Calculated properties

## hexagonal TiSe [P6$_{3}$/mmc, #194]
AM05+SOC results
D(E) averaged from about 0.2 eV below to about 0.2 eV above E$_{F}$: 0.576 states/eV per atom

## LaIrSi3 [I4mm]
DFT-r2SCAN results
remark: without LO-TO splitting
maximum zone-center phonon frequency (no LO-TO splitting): 381 cm-1

## tetragonal YLa$_{2}$Mg [P4mm, #99]
DFT-PBEsol results
incompressibility: 33 GPa

## Pb5SnTe6 [C2/m]
SCAN results
orientationally averaged effective hole mass (harmonic average): 0.097 m0

## monoclinic ZrHfMgCaN$_{4}$ [P2/m, #10]
DFT-r2SCAN results
orientationally averaged effective hole mass (harmonic average): 0.429 m0
Γ-point frequency of the computational cell's topmost phonon branch: 672.4 cm-1
enthalpy of mixing ΔH$_{mix}$ from the P2/m end members Mg$_{2}$HfZrN$_{4}$ and Ca$_{2}$HfZrN$_{4}$: 42.07 meV atom⁻¹

## tetragonal ZnCoMn$_{2}$ [P4mm, #99], 10 GPa
DFT-HSE06 results
magnetic moment: 2.45 Bohr magnetons per atom

## Ca2SiO4 [C2/c]
B1WC results
calculated VBM–CBM gap: 6.13 eV

## tetragonal AlGaBeTe$_{4}$ [I-4, #82], +1.6% biaxial (001) strain at constant perpendicular cell length
DFT-HSE06 results
calculated VBM–CBM gap: 1.85 eV